Simulation summary

At the DD-r2SCAN level, interstitial H next to interstitial O in bixbyite In2O3 [Ia-3] (net spin 0 μB at charge +1 and 1 μB at charge 0, in a metastable form at charge +1) (remark: a lower electronic state was found; one charge is never the lowest (negative U); one vibration describes it poorly; the host also self-traps holes; from an extrapolated curve; such barriers missed their lab check, and real ones can be far lower) shows a Marcus hole-capture barrier, q = 0 of 0.17 eV.
According to RPBE//rev-vdW-DF2, the reaction CH3CH(CH3)OH* → CH3CH(CH2)OH* + H* on Ru(0001) precovered with 1.3 PhEt per nm² (1.59 nm² cell, PhEt: ethylbenzene) (remark: any barrier to entering the layer is left out) has an E_TS relative to the gas-phase reactant of 1.14 eV.
According to ωB97X-D3(BJ), the SiCl(CH3)3 + CH3 → Si(CH3)3 + CH3Cl TS (abstraction, gas phase) (doublet path) has an imag. freq. (abs. value) of 358 1/cm, a net Hirshfeld charge on the first reactant moiety of -0.04 e and a net spin population on the first reactant fragment of 0.71.
According to rev-vdW-DF2//r2SCAN+rVV10, the reaction Hf* + 4 F* + 4 SiH4(g) → Hf vacancy + HfH4(g) + 4 SiH3F(g) at a top Hf atom (originally bonded to 6 F) on non-crystalline HfOF2 (1.39 nm² cell) (remark: r2SCAN+rVV10 missed its lab check on which materials etch; one site of one small amorphous model) has a ΔE_rxn per atom removed (overall reaction) of 7.26 eV.
At the r²SCAN level, interstitial Cl in Ni3Si [Pm-3m] (another low site, Cl next to 6 Ni, host Ni displaced off the lattice sites, 1.15 Å from the nearest ideal Ni site) (remark: rough, from a coarse k-mesh) shows a defect relaxation volume of 27.3 Å3.
At the LDA level, a bilayer of MoSiGeN4 (N-Si-N-Mo-N-Ge-N from the bottom) on MoSi2N4 in AbBcBbA BaAcAaB stacking (sites lettered from the bottom, anions in capitals, strained to a common lattice) (remark: not checked against measurements) shows an interlayer distance between facing atomic planes of 2.832 Å, a ΔV (top vacuum − bottom vacuum) of -568.1 mV, a rigid-layer shear mode frequency of 25.3 1/cm and a layer-breathing mode (LBM) frequency for rigid layers of 30.7 1/cm.
According to rev-vdW-DF2, the loss of one Cl atom from adsorbed MoOCl4 to the Mo(110) surface, leaving MoOCl3* and Cl*, at an aluminum precoverage of 14.3 atoms per nm² (1.12 nm² cell) (remark: this method missed its lab check on clean surfaces' barriers; the clean surface's value is doubtful) has a ΔΔE_TS (covered − clean, each vs. gas phase) of 2.08 eV.
According to r²SCAN, Cu diffusing by the vacancy mechanism in NiSi2 [Fm-3m, cubic] (on Si's site, paired with a vacancy of Si) (remark: not checked against measurements) has a solute–vacancy binding energy (positive = attractive) of -0.20 eV.
At the HSE06 + transition-state theory with a kT/h prefactor level, an O vacancy near the interface of SiO2 on both polar faces of 4H-SiC (3.5 Å into the amorphous SiO2 from interface 1, the Si face, (0001), of 4H-SiC against SiO2, total charge +1, reaction: Si-H-Si → Si-Si + H on a nearby anion) (remark: one path at one site in one model; not checked against measurements) shows a log10 of the ZPE-corrected forward rate constant in s⁻¹ at 125 °C of -18.6 and a log10 of the ZPE-corrected forward rate constant in s⁻¹ at 400 °C of -5.5.
At the r²SCAN level, a Mn substitutional on Ta in ferroelectric LiTaO3 [R3c, rhombohedral] shows a nearest-neighbour Mn–O distance, charge state -3 of 2.05 Å and a Δr(Mn) from the lattice site, q = -3 of 0.01 Å.
According to r²SCAN, a Zn atom (bonded to 4 O; 3.88 Å from the defect) at an O vacancy with one H 3.0 Å away (charge -1; as H on metal; the missing O was bonded to 1 In, 1 Ga and 1 Zn; the metals nearest to the vacant site are Zn at 1.6 Å, In at 2.0 Å, Ga at 2.5 Å, Zn at 3.1 Å and Zn at 3.5 Å) in amorphous InGaZnO4 generated with a cooling rate of 270 K/ps (remark: such values missed their lab check; a learned potential made the glass; it may ionize in a larger cell; metals trap two of the electrons, and in HSE06 such forms are almost never as stable as charge +1; includes a lasting rearrangement of the glass; the sign means little, as η is near 1) has a ⁶⁷Zn NMR quadrupolar coupling parameter C_Q of 29.5 MHz and an asymmetry parameter of the nuclear quadrupole interaction of 0.94.
According to harmonic transition-state theory on rev-vdW-DF2, RuH2(PF3)4* dissociation to RuH2(PF3)3* and PF3* on Al-precovered, Al-terminated RuAl(100) (14.9 added atoms/nm²) (1.61 nm² cell) (remark: this method missed its lab check on clean surfaces' barriers; the layer is metastable; may be too fast, as any rise to the separated fragments isn't counted) has a log₁₀ of the forward rate constant k_f (s⁻¹) at 200 °C of 7.2, a log₁₀ of the forward rate constant k_f (s⁻¹) at 300 °C of 8.3, a log₁₀ of the forward rate constant k_f (s⁻¹) at 400 °C of 9.1 and a common logarithm of the reaction probability per molecule striking the surface from the gas at 300 °C of -4.4.
According to LAK on r2SCAN geometries, an O atom (bonded to 3 Ga; 3.23 Å from the defect) at an O vacancy holding one H (charge -1; as H on metal; the missing O was bonded to 3 Ga; nearest metals Ga at 1.4 Å, Ga at 1.5 Å, Ga at 2.6 Å, Ga at 2.8 Å and Ga at 3.4 Å) in amorphous Ga2O3 (remark: such values missed their lab check; a learned potential made the glass; the structure isn't a minimum in HSE06; metals trap two of the electrons) has a ¹⁷O quadrupole coupling constant (C_Q) of 4.95 MHz.
According to r²SCAN, In on Ge's site next to In on Ge's site in diamond-cubic Ge [Fd-3m] (net spin 1 μB at charge -1 and 0 μB at charge -2) (remark: the pair isn't bound at some charges; one charge would lose its carrier to a band; the carrier changes its orbital on the way; such barriers missed their lab check, and real ones can be far lower) has a classical e⁻ capture barrier (CCD curve crossing, q_initial = -1) of 0.03 eV, a Marcus-theory energy barrier to electron capture, initial charge -1 of 0.03 eV and a Marcus hole-capture barrier, q = -2 of 0.24 eV.
According to rev-vdW-DF2, the reaction Pt(Cp)* + O* → Pt(cyclo[CCHCHCHCH])* + OH* on Pt(111) (remark: this method puts whole depositions too far uphill; an adsorbate's ring lies on the surface, and has nearly left its metal) has a reaction energy relative to isolated adsorbed species, without coadsorbate interactions of 0.21 eV.
According to r2SCAN molecular dynamics, the recoil ejection of HfF from the surface of reconstructed bare monoclinic HfO2(001) with O then replaced by 2 F at 11.4 per nm² (kick along the outward normal to the group HfF as a whole with ligands that it shared with its neighbours, which has 3 Hf-O, 3 Hf-F and 1 F-Hf bonds to the surface and whose Hf lies 1.41 Å below the highest atom, 1.06 nm² cell at 0 K) (remark: not checked against measurements; may be off, as the trajectory didn't conserve energy well; it passes close to another atom; the threshold for a recoil of one of its atoms alone could be quite different) has a recoil energy threshold for removal of Hf as HfF4 of 21.0 eV.
At the DD-PBE0 on HSE06 geometries level, a Pb substitutional on Zn in ZnO (charge +1, spin 1/2, about C3v symmetry, nucleus: Zn with 4 O at 1.95 to 2.00 Å, 3.32 Å from the atom with the most spin, mean of 3 alike) shows a ⁶⁷Zn electric quadrupole coupling e²qQ/h of 10.3 MHz and a spin-up minus spin-down electron count in the atom's Voronoi cell of 0.001 electrons.
At the RPBE//r2SCAN+rVV10 level, the ligand transfer F* + Hacac → acac* + HF, which hands acac to a top Ga atom (originally bonded to 3 N and 3 F) on GaN(0001), with three F for every four top Ga atoms (1.40 nm² cell) (remark: r2SCAN+rVV10 missed its lab check on barriers; a higher saddle may lie on the way; a more strongly bound state lies off this path; other bonds change too; the barrier may be largely the molecule's release from another site; the polar slab has an unscreened field) shows a largest cumulative energy rise from any state to a later one on the reaction and desorption pathway of 0.70 eV.
According to HSE06 ΔSCF on r2SCAN geometries, the F interstitial adjacent to a Be substitutional on Si in 4H-SiC (4H polytype, charge -1, on the Si site with 4 C at 1.89 to 1.90 Å, atom: Be with 1 F at 1.54 Å and 3 C at 1.80 to 1.87 Å, part of the defect) (remark: such values missed their lab check, which had only other elements) has a Be 1s binding energy minus that of beryllium substituting for silicon in charge state -2 of 1.06 eV.
At the HSE level, Be on Mg's site in MgAl2O4 spinel [Fd-3m] (remark: a charge may not be stable; the carriers may be the host's own) shows a q_max (stable charge states) of 2 e.
At the HSE level, oxygen vacancy with incorporated fluorine near the interface between amorphous ZrO2 and the amorphous Al2O3 beneath it (0.9 Å into the amorphous Al2O3 from interface 1) (remark: one site in one model; includes a wider rearrangement of the stack; not checked against measurements) shows a binding energy E_b referenced to an isolated F atom, positive for a bound state, with the defect charge unchanged at +1 of 7.00 eV, a binding energy E_b referenced to an isolated F atom, positive for a bound state, with the defect charge unchanged at 0 of 5.96 eV and an energy required to remove the F atom to a free atom, with the Fermi level at the CBM of amorphous ZrO2 of 5.96 eV.
At the rev-vdW-DF2 level, the band of the bend of OH bonded to Si (mixed with the motion of the slab's own bonds; the lower in wavenumber of 2 such; one mode per cell) at the reacting site after the step O-HfBr3* + NH3 → O-HfBr2(NH2)* + HBr (earlier: HfBr4 binds at O-H and loses Br as HBr) on hydroxylated (101) face of α-cristobalite SiO2 with 4.9 OH nm⁻² present as single silanols (1.6 nm² cell) (remark: not checked against measurements; the product may have lower forms; less sure, as it couples to atoms that were held) shows an IR intensity per cell with the field normal to the surface of 86 km/mol.
At the HSE level, the Pd interstitial in ordered Mg0.25Zn0.75Se [P-43m, cubic] (an ordered alloy) (remark: a lower state may be missing; a charge may not be stable; this method missed its lab check) shows a q_max (stable charge states) of 2 e.
At the ωB97M-V//r2SCAN+rVV10 level, a neutral Ge atom on Si's site in H-covered 3C-SiC(001)(2×1) (1.52 nm² cell) (remark: r2SCAN+rVV10 missed its lab check) shows a segregation energy to the first (top) atomic layer from the 9th (negative = energetically favored) of -0.67 eV, a layer-9-to-layer-3 segregation energy, inter-row position, negative values favour segregation of -0.03 eV and an energy change on moving the atom from the ninth to the third layer, beneath a dimer row of 0.02 eV.